Calculated properties

non-crystalline SiO₂ with 4.1 surface OH groups per square nanometer, (benzene)(1,3-cyclohexadiene)ruthenium adsorbed on a full inhibitor layer of acetic acid (bound by AcOH + OH* → C2H3O2* + H2O; 3.4 per nm²), in-plane cell area 1.45 nm² by transition-state theory on optB88-vdW//r²SCAN+rVV10 (remark: not checked against measurements; one patch of a glass that a learned potential made; the slab has a lower form; with estimated vibrations) => Arrhenius activation energy of molecular desorption (250 °C) 0.85 eV, log10 of the rate constant of molecular desorption in s⁻¹ (150 °C) 7.8, log10 of the rate constant of molecular desorption in s⁻¹ (250 °C) 9.7, log10 of the rate constant of molecular desorption in s⁻¹ (350 °C) 11.0
bare tungsten(110), MoCl5 adsorbed on a full inhibitor layer of butanethiol (bound by BuSH → C4H9* + S* + ½ H2; 2.7 per nm²), in-plane cell area 1.48 nm² by transition-state theory on optB88-vdW//r²SCAN+rVV10 (remark: not checked against measurements; the inhibitors move aside, over an unknown barrier; with estimated vibrations) => Arrhenius activation energy of molecular desorption (400 °C) 4.34 eV, log10 of the rate constant of molecular desorption in s⁻¹ (250 °C) -23.2, log10 of the rate constant of molecular desorption in s⁻¹ (400 °C) -13.8, log10 of the rate constant of molecular desorption in s⁻¹ (550 °C) -7.9
bare Ru(0001), dicarbonyl(cyclopentadienyl)(ethyl)ruthenium adsorbed on a full inhibitor layer of aniline (bound by aniline → C6H6N* + ½ H2; 1.9 per nm²), 1.57 nm² cell by transition-state theory on rev-vdW-DF2//r²SCAN+rVV10 (remark: not checked against measurements; with estimated vibrations) => Arrhenius activation energy of molecular desorption (250 °C) 1.52 eV, log10 of the rate constant of molecular desorption in s⁻¹ (150 °C) 1.8, log10 of the rate constant of molecular desorption in s⁻¹ (250 °C) 5.3, log10 of the rate constant of molecular desorption in s⁻¹ (350 °C) 7.6
bare molybdenum(110), tetrakis(dimethylamido)molybdenum adsorbed on a full inhibitor layer of bis(dimethylamino)dimethylsilane (bound by SiMe2(NMe2)2 → SiC6H17N2* + ½ H2; 2.0 per nm²), less one molecule per cell,, in-plane cell area 1.54 nm² by transition-state theory on r²SCAN+rVV10 (remark: not checked against measurements; the inhibitors move aside, over an unknown barrier; with estimated vibrations) => Arrhenius activation energy of molecular desorption (250 °C) 1.72 eV, log10 of the prefactor of molecular desorption in s⁻¹ (250 °C) 22.3, log10 of the rate constant of molecular desorption in s⁻¹ (150 °C) 1.8, log10 of the rate constant of molecular desorption in s⁻¹ (250 °C) 5.7, log10 of the rate constant of molecular desorption in s⁻¹ (350 °C) 8.4
amorphous Si3N4 with 4.3 NH2 and 4.3 NH per nm², Mo(CO)6 adsorbed on a full inhibitor layer of butylamine (bound by BuNH2 → C4H11N*; 1.7 per nm²), less one molecule per cell,, 1.16 nm² cell by transition-state theory on HSE06-D3(BJ)//r²SCAN+rVV10 (remark: not checked against measurements; one patch of a glass that a learned potential made; the slab has a lower form; with estimated vibrations) => Arrhenius activation energy of molecular desorption (250 °C) 0.59 eV, log10 of the rate constant of molecular desorption in s⁻¹ (150 °C) 9.4, log10 of the rate constant of molecular desorption in s⁻¹ (250 °C) 10.7, log10 of the rate constant of molecular desorption in s⁻¹ (350 °C) 11.6
non-crystalline TiO₂ with 4.1 surface OH groups per square nanometer, H2 adsorbed on a full inhibitor layer of butylphosphonic acid (bound by BuPO3H2 + OH* → PC4H10O3* + H2O; 3.4 per nm²), in-plane cell area 1.46 nm² by transition-state theory on ωB97M-V//r²SCAN+rVV10 (remark: r2SCAN+rVV10 missed its lab check on layers' densities and losses; one patch of a glass that a learned potential made) => Arrhenius activation energy of molecular desorption (250 °C) 0.01 eV, log10 of the rate constant of molecular desorption in s⁻¹ (150 °C) 12.0, log10 of the rate constant of molecular desorption in s⁻¹ (250 °C) 12.0, log10 of the rate constant of molecular desorption in s⁻¹ (350 °C) 12.0, log10 of the rate constant of molecular desorption in s⁻¹ (450 °C) 12.0
non-crystalline Ta₂O₅ with 4.7 surface OH groups per square nanometer, bis(ethylbenzene)molybdenum adsorbed, in-plane cell area 1.27 nm² by transition-state theory on rev-vdW-DF2//r²SCAN+rVV10 (remark: not checked against measurements; crowded by its periodic images; one patch of a glass that a learned potential made; the slab has a lower form) => Arrhenius activation energy of molecular desorption (250 °C) 1.05 eV, log10 of the rate constant of molecular desorption in s⁻¹ (150 °C) 5.9, log10 of the rate constant of molecular desorption in s⁻¹ (250 °C) 8.3, log10 of the rate constant of molecular desorption in s⁻¹ (350 °C) 10.0, log10 of the rate constant of molecular desorption in s⁻¹ (450 °C) 11.1
amorphous Al2O3 with 7.2 OH per nm², CF3C2H4SH adsorbed, 1.11 nm² cell by transition-state theory on optB88-vdW//r²SCAN+rVV10 (remark: not checked against measurements; one patch of a glass that a learned potential made; the slab has a lower form) => Arrhenius activation energy of molecular desorption (250 °C) 0.94 eV, log10 of the rate constant of molecular desorption in s⁻¹ (150 °C) 6.8, log10 of the rate constant of molecular desorption in s⁻¹ (250 °C) 9.0, log10 of the rate constant of molecular desorption in s⁻¹ (350 °C) 10.4, log10 of the rate constant of molecular desorption in s⁻¹ (450 °C) 11.4
non-crystalline HfO₂ with 6.7 surface OH groups per square nanometer, HfCl4 adsorbed on a full inhibitor layer of pyrrole (bound by pyrrole + OH* → C4H4N* + H2O; 3.3 per nm²), less one molecule per cell,, in-plane cell area 1.19 nm² by transition-state theory on ωB97M-V//r²SCAN+rVV10 (remark: not checked against measurements; one patch of a glass that a learned potential made; with estimated vibrations) => Arrhenius activation energy of molecular desorption (250 °C) 2.43 eV, log10 of the rate constant of molecular desorption in s⁻¹ (150 °C) -11.6, log10 of the rate constant of molecular desorption in s⁻¹ (250 °C) -6.0, log10 of the rate constant of molecular desorption in s⁻¹ (350 °C) -2.3
bare copper(111), RuO4 adsorbed on a full inhibitor layer of butylphosphonic acid (bound by BuPO3H2 → PC4H10O3* + ½ H2; 5.4 per nm²), in-plane cell area 1.48 nm² by transition-state theory on rev-vdW-DF2//r²SCAN+rVV10 (remark: not checked against measurements; the adsorbed precursor is ionized, so this holds only at about one per cell; with estimated vibrations) => Arrhenius activation energy of molecular desorption (250 °C) 0.27 eV, log10 of the rate constant of molecular desorption in s⁻¹ (150 °C) 12.1, log10 of the rate constant of molecular desorption in s⁻¹ (250 °C) 12.8
bare TiN(100), (1-ethyl-1,4-cyclohexadiene)(ethylbenzene)ruthenium adsorbed on a full inhibitor layer of bis(dimethylamino)dimethylsilane (bound by SiMe2(NMe2)2 → SiC4H12N* + C2H6N*; 1.1 per nm²), 1.78 nm² cell by transition-state theory on r²SCAN+rVV10 (remark: not checked against measurements; its electronic state is in doubt; with estimated vibrations) => Arrhenius activation energy of molecular desorption (250 °C) 0.70 eV, log10 of the prefactor of molecular desorption in s⁻¹ (250 °C) 19.1, log10 of the rate constant of molecular desorption in s⁻¹ (150 °C) 10.7, log10 of the rate constant of molecular desorption in s⁻¹ (250 °C) 12.3